PBE0-D3(BJ)//ωB97X-D3(BJ) gives gaseous BH(tBu)2 (name: bis(tert-butyl)borane) a vertical ionization energy of 9.21 eV and a first adiabatic ionization energy of 8.53 eV.
r2SCAN-D4//ωB97X-D3(BJ) predicts that gaseous NbF4(OiPr) (name: tetrafluoro(isopropoxo)niobium) (remark: not checked against measurements) has a vertical ionization energy of 11.22 eV, a VEA of 0.47 eV, an electron affinity (adiabatic) of 1.21 eV and an anion vertical electron detachment energy (VEDE) of 1.75 eV.
B2GP-PLYP-D3(BJ)//ωB97X-D3(BJ) predicts that gaseous Se(NH2)(NHtBu) (name: amido(tert-butylamido)selenium) (remark: not checked against measurements) has a vertical ionization energy of 8.42 eV.
B2GP-PLYP-D3(BJ)//ωB97X-D3(BJ) predicts that gaseous MgCl(NiPr2) (name: chloro(diisopropylamido)magnesium) (remark: not checked against measurements) has a vertical ionization energy of 7.56 eV, a first adiabatic ionization energy of 7.30 eV, an electron affinity (adiabatic) of 0.50 eV and an anion vertical electron detachment energy (VEDE) of 1.46 eV.
CCSD(T)//ωB97X-D3(BJ) predicts that gaseous Sb(CF3)2 (name: bis(trifluoromethyl)antimony) (remark: not checked against measurements) has a vertical ionization energy of 9.40 eV, an adiabatic ionization energy (rearranged cation) of 8.57 eV, a VEA of 2.32 eV, an electron affinity (adiabatic) of 2.49 eV and an anion vertical electron detachment energy (VEDE) of 2.62 eV.
ωB97M-V//ωB97X-D3(BJ) gives gaseous Fe(cod) (name: (1,5-cyclooctadiene)iron) (remark: not checked against measurements; spin-contaminated) a vertical ionization energy of 5.47 eV and a first adiabatic ionization energy of 5.12 eV.
B2GP-PLYP-D3(BJ)//ωB97X-D3(BJ) gives gaseous Cr(CO)4(CNMe) (name: tetracarbonyl(methyl isocyanide)chromium) (remark: the double hybrid and the other functionals disagree; this method's vertical and adiabatic electronic energies are in an impossible order, so at least one is poor) a vertical ionization energy of 8.15 eV.
CCSD(T)//ωB97X-D3(BJ) predicts that gaseous BF3(py) (name: trifluoro(pyridine)boron) (remark: not checked against measurements) has a vertical ionization energy of 11.04 eV, an adiabatic ionization energy (cation is a weakly bound complex of fragments) of 10.04 eV, a VEA of 0.46 eV, an electron affinity (adiabatic) of 0.91 eV and an anion vertical electron detachment energy (VEDE) of 1.15 eV.
ωB97M-V//ωB97X-D3(BJ) gives gaseous TeMePh (name: methyl(phenyl)tellurium) (remark: not checked against measurements) a vertical ionization energy of 7.48 eV and a first adiabatic ionization energy of 7.44 eV.
ωB97M-V//ωB97X-D3(BJ) predicts that gaseous Co(acac)(C4H6) (name: (acetylacetonato)(butadiene)cobalt) (remark: not checked against measurements; spin-contaminated) has a vertical ionization energy of 7.11 eV.
B2GP-PLYP-D3(BJ)//ωB97X-D3(BJ) gives gaseous Co(EtCp)F (name: (ethylcyclopentadienyl)fluorocobalt) (remark: not checked against measurements) a vertical ionization energy of 8.50 eV, a VEA of 1.49 eV, an electron affinity (adiabatic) of 1.63 eV and an anion vertical electron detachment energy (VEDE) of 1.66 eV.
PBE0-D3(BJ)//ωB97X-D3(BJ) predicts that gaseous La(OH)(OEt)2 (name: diethoxo(hydroxo)lanthanum) (remark: not checked against measurements) has a vertical ionization energy of 8.62 eV, a first adiabatic ionization energy of 8.03 eV, a VEA of 0.39 eV, an electron affinity (adiabatic) of 0.45 eV and an anion vertical electron detachment energy (VEDE) of 0.60 eV.
CCSD(T)//ωB97X-D3(BJ) gives gaseous GaCl3(OMe2) (name: trichloro(dimethyl ether)gallium) (remark: not checked against measurements) a vertical ionization energy of 11.17 eV, a first adiabatic ionization energy of 10.29 eV, an AEA (anion consists of loosely bound fragments) of 1.01 eV and an anion VDE (anion is a weakly bound complex of fragments) of 3.41 eV.
ωB97M-V//ωB97X-D3(BJ) gives gaseous MnCp(CO)2(OH2) (name: aquadicarbonyl(cyclopentadienyl)manganese) (remark: not checked against measurements) a vertical ionization energy of 6.67 eV and an anion VDE (anion is a weakly bound complex of fragments) of 1.97 eV.
PBE0-D3(BJ)//ωB97X-D3(BJ) predicts that gaseous CrCp(OH) (name: (cyclopentadienyl)(hydroxo)chromium) (remark: not checked against measurements) has a vertical ionization energy of 6.91 eV, a first adiabatic ionization energy of 6.44 eV, an electron affinity (adiabatic) of 0.60 eV and an anion vertical electron detachment energy (VEDE) of 1.21 eV.
CCSD(T)//ωB97X-D3(BJ) gives gaseous CuCl(PMe3) (name: chloro(trimethylphosphine)copper) (remark: not checked against measurements) a vertical ionization energy of 9.11 eV and a first adiabatic ionization energy of 8.83 eV.
ωB97M-V//ωB97X-D3(BJ) gives gaseous Te(NH2)(NEt2) (name: amido(diethylamido)tellurium) (remark: not checked against measurements) a vertical ionization energy of 7.92 eV, an electron affinity (adiabatic) of 0.31 eV and an anion vertical electron detachment energy (VEDE) of 1.76 eV.
PBE0-D3(BJ)//ωB97X-D3(BJ) gives gaseous P(OH)(OiPr)2 (name: hydroxydiisopropoxyphosphine) (remark: not checked against measurements) a vertical ionization energy of 8.86 eV, a first adiabatic ionization energy of 7.74 eV, an AEA (anion consists of loosely bound fragments) of 0.16 eV and an anion VDE (anion is a weakly bound complex of fragments) of 1.52 eV.
CCSD(T)//ωB97X-D3(BJ) gives gaseous AlCl2(NHtBu) (name: (tert-butylamido)dichloroaluminium) a vertical ionization energy of 9.34 eV.
CCSD(T)//ωB97X-D3(BJ) predicts that gaseous VCp(OH) (name: (cyclopentadienyl)(hydroxo)vanadium) (remark: not checked against measurements) has a vertical ionization energy of 7.08 eV and a first adiabatic ionization energy of 6.94 eV.
B2GP-PLYP-D3(BJ)//ωB97X-D3(BJ) predicts that gaseous LaEt2(OH) (name: diethyl(hydroxo)lanthanum) (remark: not checked against measurements) has a vertical ionization energy of 7.49 eV, an adiabatic ionization energy (rearranged cation) of 6.51 eV, an electron affinity (adiabatic) of 0.33 eV and an anion vertical electron detachment energy (VEDE) of 0.55 eV.
B2GP-PLYP-D3(BJ)//ωB97X-D3(BJ) gives gaseous BMe3(PMe3) (name: trimethyl(trimethylphosphine)boron) (remark: not checked against measurements) a vertical ionization energy of 8.97 eV and a first adiabatic ionization energy of 8.06 eV.
CCSD(T)//ωB97X-D3(BJ) predicts that gaseous Al(CH2tBu)Cl2 (name: dichloro(neopentyl)aluminium) has a vertical ionization energy of 10.22 eV and a first adiabatic ionization energy of 9.25 eV.
CCSD(T)//ωB97X-D3(BJ) gives gaseous CoCp(N2) (name: (cyclopentadienyl)(dinitrogen)cobalt) a vertical ionization energy of 7.07 eV.